DFT-PBE gives Fe3Co2Pd in Cmmm (on the lattice of Fe3Co2Ni) a ⟨dNN⟩ of 2.419 Å and a ⟨d⟩ from the Pd site to its 14 NNs of 2.649 Å.
DFT-PBE gives monoclinic SnSiO₄ in C2, No. 5 (+2% strain along [100], no Poisson relaxation) a ⟨dNN⟩ of 1.708 Å, a minimum first-shell coordination distance d_min of Si of 1.622 Å and a largest Si–ligand distance in the first coordination shell of 1.643 Å.
DFT (r2SCAN) gives orthorhombic Ag₂Se in Cmce, No. 64 (same cell size and shape as Ag₂Te) a ⟨dNN⟩ of 2.863 Å and a ⟨d⟩ from the Se site to its 8 NNs of 2.922 Å.
DFT-PBEsol predicts that a two-dimensional (2D) nanosheet of GeSc₂Se₂Te₂ has a ⟨dNN⟩ of 2.713 Å, a separation of the outermost nuclei along the surface normal of 10.18 Å, a length of lattice vector a of 3.889 Å and a ⟨d⟩ from the Sc site to its 6 NNs of 2.759 Å.